Computed values

formula  case  theory  remark  result
polar orthorhombic (Pca21) Hf0.75Zr0.25O2 with uncompensated vacancies on 1.56% of the O sites  stress-free, one quasi-random Hf24Zr8O63 cell, lowest unconstrained path found for polarization reversal in 32 formula units  r²SCAN  not checked against measurements; a path that begins at a vacancy wasn't tried  ferroelectric switching barrier 63.1 meV per formula unit
vacancy-compensated HfO$_2$:Al (space group Pca21, 6.25 at.% Al on a cation basis, 1.56% of O sites empty, dopants filling neighboring cation planes ⊥ c in turn)  Pbcm-mediated uniform switching, O displaced through the metal planes, Hf$_{30}$Al$_2$O$_{63}$ supercell, no external stress  HSE06 on r2SCAN+rVV10 geometries  not checked against measurements  ferroelectric switching barrier 165.3 meV per formula unit
polar orthorhombic (Pca21) Hf0.5Zr0.5O2 with Ti on 25% of the cation sites  stress-free, one quasi-random Hf12Zr12Ti8O64 cell, uniform polarization reversal through the tetragonal structure  r2SCAN+rVV10  not checked against measurements; the tetragonal structure is no minimum here, so the path may pass by others  ferroelectric switching barrier 38.5 meV per formula unit; ΔE(reversed − initial), same dopant site occupancy -10.1 meV per formula unit; c-axis spontaneous polarization, half the polarization change on switching 45.4 μC/cm²
Y-substituted wurtzite Al$_{0.75}$Sc$_{0.25}$N (16.7% cation-site substitution)  (0001) film, -2% biaxial strain, Al$_{28}$Sc$_{12}$Y$_8$N$_{48}$ SQS cell, homogeneous polarization switching via the h-BN-like structure  r2SCAN+rVV10  not checked against measurements  ferroelectric switching barrier 356.4 meV per formula unit; ΔE(reversed − initial), same dopant site occupancy -3.1 meV per formula unit
polar orthorhombic (Pca21) Hf0.5Zr0.5O2 with Gd on 6.25% of the cation sites and compensating vacancies on 1.56% of the O sites  (111) film at +3% biaxial strain, one quasi-random Hf15Zr15Gd2O63 cell, uniform polarization reversal with oxygen crossing the cation planes, through Pbcm  r2SCAN+rVV10  not checked against measurements  ferroelectric switching barrier 165.5 meV per formula unit; ΔE(reversed − initial), same dopant site occupancy -4.6 meV per formula unit; c-axis spontaneous polarization, half the polarization change on switching 73.9 μC/cm²; out-of-plane spontaneous polarisation 41.5 μC/cm²
polar orthorhombic ZrO$_2$ (space group 29) with cation-site Ni at 6.25% and compensating O vacancies on 3.12% of the O sublattice  σ = 0, Zr$_{30}$Ni$_2$O$_{62}$ SQS (one configuration), homogeneous P reversal through P4_2/nmc  LDA  not checked against measurements  ferroelectric switching barrier 15.6 meV per formula unit; ΔE(reversed − initial), same dopant site occupancy 2.1 meV per formula unit; c-axis spontaneous polarization, half the polarization change on switching 46.4 μC/cm²
Pca21-phase ZrO$_2$ doped with 12.5% Y and 6.25% Si (cation-site basis) and containing 3.12% compensating O vacancies (O-site basis)  zero pressure, single Zr$_{26}$Y$_4$Si$_2$O$_{62}$ SQS realization, lowest switching path found with all atoms free to move independently, 32 f.u.  r²SCAN  not checked against measurements  ferroelectric switching barrier 77.7 meV per formula unit
polar orthorhombic Hf$_{0.5}$Zr$_{0.5}$O$_2$ (space group 29) with cation-site Al at 6.25% and compensating O vacancies on 1.56% of the O sublattice  (001) film, -2% biaxial strain, Hf$_{15}$Zr$_{15}$Al$_2$O$_{63}$ SQS cell, homogeneous polarization switching via the tetragonal phase  r2SCAN+rVV10  not checked against measurements  ferroelectric switching barrier 61.2 meV per formula unit; ΔE(reversed − initial), same dopant site occupancy 42.3 meV per formula unit; c-axis spontaneous polarization, half the polarization change on switching 51.5 μC/cm²
polar o-ZrO$_2$ co-doped with cation-site Ta (12.5%) and anion-site N (6.25%)  zero pressure, single Zr$_{28}$Ta$_4$O$_{60}$N$_4$ SQS realization, lowest switching path found with all atoms free to move independently, 32 f.u.  r2SCAN+rVV10  not checked against measurements  ferroelectric switching barrier 41.3 meV per formula unit
polar orthorhombic HfO$_2$ (space group 29) with cation-site Mn at 6.25% and compensating O vacancies on 3.12% of the O sublattice  0 GPa, one Hf$_{30}$Mn$_2$O$_{62}$ quasirandom supercell, spatially uniform +P to −P switching, cross-plane oxygen motion through Pbcm  r2SCAN+rVV10  not checked against measurements  ferroelectric switching barrier 151.7 meV per formula unit; ΔE(reversed − initial), same dopant site occupancy 0.1 meV per formula unit; c-axis spontaneous polarization, half the polarization change on switching 64.9 μC/cm²
polar orthorhombic (Pca21) HfO2 with V on 6.25% of the cation sites and N on 3.12% of the anion sites  stress-free, one quasi-random Hf30V2O62N2 cell, uniform polarization reversal with the polar and spacer layers swapping roles  PBEsol  not checked against measurements  ferroelectric switching barrier 62.6 meV per formula unit; ΔE(reversed − initial), same dopant site occupancy 17.8 meV per formula unit; c-axis spontaneous polarization, half the polarization change on switching 49.0 μC/cm²
polar Pca2₁ phase of HfO$_2$ with 12.5 cat.% Gd and 12.5 cat.% Nb  zero pressure, single Hf$_{24}$Gd$_4$Nb$_4$O$_{64}$ SQS realization, lowest switching path found with all atoms free to move independently, 32 f.u.  r2SCAN+rVV10  not checked against measurements  ferroelectric switching barrier 28.1 meV per formula unit
polar orthorhombic ZrO$_2$ with Ti substituting for 6.25% of the cations  (111) layer under equibiaxial strain of +3%, one Zr$_{30}$Ti$_2$O$_{64}$ special quasi-random cell, domain-wall-free switching through Pbcm with oxygen displaced across the cation layers  LDA  not checked against measurements; the polar phase is strongly distorted  ferroelectric switching barrier 161.1 meV per formula unit; ΔE(reversed − initial), same dopant site occupancy 6.5 meV per formula unit; c-axis spontaneous polarization, half the polarization change on switching 76.6 μC/cm²
polar orthorhombic HfO$_2$ (space group 29) with cation-site Sm at 6.25% and compensating O vacancies on 1.56% of the O sublattice  σ = 0, Hf$_{30}$Sm$_2$O$_{63}$ SQS (one configuration), homogeneous P reversal through P4_2/nmc  LDA  not checked against measurements; the tetragonal structure is distorted  ferroelectric switching barrier 64.4 meV per formula unit; ΔE(reversed − initial), same dopant site occupancy 26.3 meV per formula unit; c-axis spontaneous polarization, half the polarization change on switching 51.3 μC/cm²
polar orthorhombic (Pca21) HfO2 with Al on 12.5% of the cation sites and compensating vacancies on 3.12% of the O sites, with the dopants filling adjacent cation planes in turn, normal to the polar phase's b axis  stress-free, Hf28Al4O62 cell, uniform polarization reversal through the tetragonal structure  LDA  not checked against measurements; the tetragonal structure is distorted  ferroelectric switching barrier 75.5 meV per formula unit; ΔE(reversed − initial), same dopant site occupancy 50.5 meV per formula unit; c-axis spontaneous polarization, half the polarization change on switching 45.1 μC/cm²
polar Pca2₁ phase of HfO$_2$ with 6.25 cat.% In and 6.25 cat.% Nb  zero stress, single Hf$_{28}$In$_2$Nb$_2$O$_{64}$ SQS cell, homogeneous polarization switching with polar and spacer layers interchanged  LDA  not checked against measurements  ferroelectric switching barrier 117.4 meV per formula unit; ΔE(reversed − initial), same dopant site occupancy 1.1 meV per formula unit; c-axis spontaneous polarization, half the polarization change on switching 56.9 μC/cm²
polar orthorhombic ZrO$_2$ with Si substituting for 6.25% of the cations  (001) film, -1% biaxial strain, Zr$_{30}$Si$_2$O$_{64}$ SQS cell, homogeneous polarization switching via the tetragonal phase  HSE06 on r2SCAN+rVV10 geometries  not checked against measurements  ferroelectric switching barrier 30.3 meV per formula unit
wurtzite Al0.67Sc0.33N with Y on 8.33% of the cation sites  stress-free, one quasi-random Al28Sc16Y4N48 cell, uniform polarization reversal through the layered hexagonal structure  r2SCAN+rVV10  not checked against measurements  ferroelectric switching barrier 89.9 meV per formula unit; ΔE(reversed − initial), same dopant site occupancy 4.3 meV per formula unit
wurtzite AlN with Sc on 45.8% of the cation sites  stress-free, one quasi-random Al26Sc22N48 cell, uniform polarization reversal through the layered hexagonal structure  r2SCAN+rVV10  not checked against measurements  ferroelectric switching barrier 28.0 meV per formula unit; ΔE(reversed − initial), same dopant site occupancy -2.4 meV per formula unit
Si-doped wurtzite Al$_{0.75}$Sc$_{0.25}$N with Si on 6.25% of cation sites and charge-compensating vacancies on 2.08% of cation sites  stress-free, single Al$_{32}$Sc$_{12}$Si$_3$N$_{48}$ special quasirandom structure, collective polarization reversal through the hexagonal-BN-like intermediate  PBEsol  not checked against measurements  ferroelectric switching barrier 101.6 meV per formula unit; ΔE(reversed − initial), same dopant site occupancy -1.4 meV per formula unit; c-axis spontaneous polarization, half the polarization change on switching 115.5 μC/cm²
polar orthorhombic HfO$_2$ with Ce substituting for 12.5% of the cations  σ = 0, Hf$_{28}$Ce$_4$O$_{64}$ SQS (one configuration), homogeneous P reversal through P4_2/nmc  r2SCAN+rVV10  not checked against measurements  ferroelectric switching barrier 60.5 meV per formula unit; ΔE(reversed − initial), same dopant site occupancy 3.5 meV per formula unit; c-axis spontaneous polarization, half the polarization change on switching 48.9 μC/cm²
polar orthorhombic Hf$_{0.5}$Zr$_{0.5}$O$_2$ (space group 29) with cation-site Mg at 3.12% and compensating O vacancies on 1.56% of the O sublattice  (001) film, 0% biaxial strain, Zr$_{16}$Hf$_{15}$MgO$_{63}$ SQS cell, homogeneous polarization switching via the tetragonal phase  r2SCAN+rVV10  not checked against measurements  ferroelectric switching barrier 51.3 meV per formula unit; ΔE(reversed − initial), same dopant site occupancy 10.5 meV per formula unit; c-axis spontaneous polarization, half the polarization change on switching 49.7 μC/cm²
polar orthorhombic Hf$_{0.5}$Zr$_{0.5}$O$_2$ (space group 29) with cation-site Sb at 6.25% and compensating O vacancies on 1.56% of the O sublattice  0 GPa, one Hf$_{15}$Zr$_{15}$Sb$_2$O$_{63}$ quasirandom supercell, spatially uniform +P to −P switching, cross-plane oxygen motion through Pbcm  LDA  not checked against measurements  ferroelectric switching barrier 143.4 meV per formula unit; ΔE(reversed − initial), same dopant site occupancy 1.0 meV per formula unit; c-axis spontaneous polarization, half the polarization change on switching 68.3 μC/cm²
polar o-ZrO$_2$ co-doped with cation-site Sc (3.12%) and anion-site F (1.56%)  σ = 0, Zr$_{31}$ScO$_{63}$F SQS (one configuration), homogeneous P reversal through P4_2/nmc  r²SCAN  not checked against measurements  ferroelectric switching barrier 43.3 meV per formula unit; ΔE(reversed − initial), same dopant site occupancy 3.8 meV per formula unit; c-axis spontaneous polarization, half the polarization change on switching 50.4 μC/cm²